At the PBE+U level, spinel Ni3O4 shows a density of states within about 0.4 eV of the Fermi level of 0.548 states/eV per atom.

According to GGA-PBEsol, CSi2N4(010) surface [P21/m, no. 11] (5.5-Å-thick slab) has a theoretical band gap of 2.35 eV.

According to GGA-PBE, a neutral Te vacancy (6-fold site) in a sheet of Sc2SeTe2 (35-atom cell) (remark: doubtful) has an electron affinity of 4.73 eV.

According to DFT-LDA, Ag substituting for Cd (AgCd) in CdZnSSe [Pmm2, no. 25] (substituted fraction x = 1/8) (remark: doubtful) has a net spin moment of the cell of 0.474 μB and a largest spin moment on one atom of 0.071 μB.

At the RPBE level, 4H-Au(0001) surface (4.8-Å-thick slab) (remark: doubtful: it includes the strain energy of another functional's geometry) shows a surface energy of 0.31 J/m2. In the lab, Au (Fm-3m) shows a mean surface energy of 1.41 J/m² (near melting point).

At the GGA-PBEsol level, V2WC3 [P-62c, no. 190] shows an energy of formation of -0.17 eV/atom.

At the DFT-LDA level, MgZnO2(010) surface [Cm, no. 8] (8.1-Å-thick slab) shows an ionization energy of 5.93 eV.

At the GGA-PBE level, Sn3CSi12 [P3m1, no. 156] (remark: doubtful: it includes the strain energy of another functional's geometry) shows an energy of formation of 0.21 eV/atom.

According to GGA-PBE, MnAu2Al [Fm-3m] has a net moment of 0.97 μB/atom. Measurements on it find a saturation moment per atom of 1.05 μB (L21, spontaneous magnetisation at 4.2 or 5 K).

According to AM05, NaTl [Fd-3m] (remark: doubtful: it includes the strain energy of another functional's geometry) has an energy of formation of -0.11 eV/atom. As measured, it has a formation enthalpy of -9 kcal/mol, or -0.195 eV/atom (298 K).

At the rev-vdW-DF2 level, a sheet of In2ClBr [Amm2] (1 layer) shows a mean distance to the nearest neighbour of 2.927 Å, a height between the outermost atoms of 3.531 Å and a lattice constant a of 4.464 Å.

At the MACE-MPA-0 (machine-learned potential) level, K2PtC2(11-20) surface [P-3m1, no. 164] (12.7-Å-thick slab) shows a surface energy of 0.34 J/m2.

At the PBE0 level, a neutral O-site vacancy (VO) (site 2 of 3) in MgSe2O5 [Pbcn, no. 60] (32-atom simulation cell) shows a theoretical widest gap near the Fermi level of 3.619 eV and a theoretical gap between filled and empty levels of 3.619 eV.

At the MEAM (force field) level, fcc Co(001) surface (12.1-Å-thick slab) shows a surface energy of 2.11 J/m2. Experiment gives Co (Fm-3m) a mean surface energy of 2.282 J/m² (high temperature, near melting point).

At the PET-OMat-S (machine-learned potential) level, BaH2(001) surface [Pnma, no. 62] (11.6-Å-thick slab) shows a surface energy of 0.42 J/m2.

At the rVV10 level, a 2D slab of WMoO6 [Pm, no. 6] (2 ML) shows a cleavage energy of 0.47 J/m2.

According to HSE06 hybrid DFT, a 2D slab of SiSeS has an electron affinity of 2.87 eV.

At the GGA-PBEsol level, the (001) surface of rock-salt ZnO [Fm-3m] (12.8 Å film) shows a theoretical band gap of 0.82 eV. In experiments on bulk ZnO (P63mc), the band gap is 3.35 eV (300 K).

According to PET-MAD-S 1.6 (machine-learned potential), Mg3Sc [P63/mmc, no. 194] has an energy of mixing from Sc and Mg in the P63/mmc structure of -33.67 meV/atom.

According to GGA-PBEsol, Hg substituting for Li (HgLi) in LiBGeO4 [I-4, no. 82] ((001)-oriented, in-plane biaxial strain of -1.2%, 1 of 8 sites doped) has a lattice constant a of 4.456 Å, a lattice constant c of 7.151 Å, a mean distance from the doped site to its 4 nearest neighbours of 2.283 Å and a change in volume per atom of 2.391 %.

At the DFT-LDA level, a (111) film of AuBi2 (about 8 Å thick, with Sn for the outermost Bi) shows a theoretical band gap of 0.00 eV.

According to GGA-PBEsol, AgBr [F-43m, no. 216] has a longitudinal speed of sound in a polycrystal of 2.780 km/s, a transverse speed of sound in a polycrystal of 0.849 km/s and an elastic Debye temperature of 93.85 K. As measured, AgBr (Fm-3m) has a longitudinal speed of sound of 3.06 km/s (low temperature, LA phonon velocity near zone centre) and a Debye temperature of 140 K (calorimetric, fit at T near theta/2).

At the GGA-PBE level, β-cristobalite SiO2(110) surface [I-42d, no. 122] (7.1-Å-thick slab) shows an ionization energy of 8.12 eV. In experiments on SiO2 (amorphous), the ionisation energy is 9.4 eV.

According to GGA-PBE, the (010) surface of Bi3SbSeTe5 [Cm] (8.6 Å film) has a mean distance to the nearest neighbour of 2.834 Å, a distance between the film's outermost nuclei of 9.194 Å and a shortest distance between two atoms of 2.573 Å.

At the GGA-PBEsol level, PdPtNi2Ge2Si2 [Pm, no. 6] shows a mean distance from Pd to its 9 nearest neighbours of 2.572 Å and a mean distance from Pt to its 9 nearest neighbours of 2.577 Å.

At the DFT-LDA level, HfZrAs4 [Pmn21, no. 31] shows a density of states within about 0.4 eV of the Fermi level of 0.171 states/eV per atom.

According to PW91+U, CdZnSe2(11-20) surface [P3m1, no. 156] (8.1-Å-thick slab) (remark: doubtful: it includes the strain energy of another functional's geometry) has a surface energy of 0.20 J/m2.

At the GGA-PBE level, Se at a substitutional site (SeS) in S [P3121, no. 152] (substituted fraction x = 1/27) shows a substitution energy of 0.10 eV.

According to GGA-PBE, PtCdPb(100) surface [P4/nmm, no. 129] (14.2-Å-thick slab) has a work function of 4.03 eV.

According to GGA-PBEsol, Pb substituting for Sn in Hf3Zr2Sn [Pmm2] (25% Pb) has a lattice constant a of 3.184 Å, a lattice constant b of 15.21 Å, a lattice constant c of 5.398 Å, a mean distance from the doped site to its 12 nearest neighbours of 3.149 Å and a change in volume per atom of 0.503 %.

At the DFT-LDA level, a 2D slab of SnSSe [P21/m, no. 11] (2 ML) shows an electron affinity of 5.54 eV.

According to GGA-PBEsol, ScAlN2(010) surface [Pna21, no. 33] (13.7-Å-thick slab) has an ionization energy of 4.42 eV.